DFT results

rhombohedral Y<sub>4</sub>Mg<sub>3</sub>Sn in R-3m, rhombohedral
functional: r²SCAN
enthalpy of formation: -0.32 eV/atom

Mo2TcSe4 in No. 2
functional: r2SCAN+rVV10
enthalpy of formation: -0.65 eV/atom

hexagonal HfSe in P-6m2, hexagonal
functional: r2SCAN+rVV10
enthalpy of formation: -1.38 eV/atom

monoclinic Ag<sub>3</sub>CdI<sub>3</sub> in C2/m, monoclinic
functional: r2SCAN+rVV10
enthalpy of formation: -0.07 eV/atom

triclinic V<sub>8</sub>O<sub>15</sub> in P-1, triclinic
functional: r²SCAN
enthalpy of formation: -2.66 eV/atom
lab value: formation enthalpy = -5526.2 kJ/mol (298 K)

Ni4P3S5 in R3
functional: r²SCAN
enthalpy of formation: -0.40 eV/atom

trigonal GeSiTe<sub>3</sub> in P-31m, trigonal
functional: r2SCAN+rVV10
enthalpy of formation: -0.07 eV/atom

CaMgO2 in Pmmn
functional: r²SCAN
enthalpy of formation: -3.00 eV/atom

orthorhombic La<sub>3</sub>InTe<sub>6</sub> in Cmc2<sub>1</sub>, orthorhombic
functional: r2SCAN+rVV10
enthalpy of formation: -1.48 eV/atom

monoclinic La<sub>2</sub>PtSi<sub>2</sub> in C2/m, monoclinic
functional: r²SCAN
enthalpy of formation: -1.06 eV/atom

tetragonal Mn<sub>2</sub>GaGe in I4mm, tetragonal
functional: r²SCAN
enthalpy of formation: -0.11 eV/atom

triclinic LiPbP<sub>3</sub>O<sub>9</sub> in P-1, triclinic
functional: r2SCANh
enthalpy of formation: -2.30 eV/atom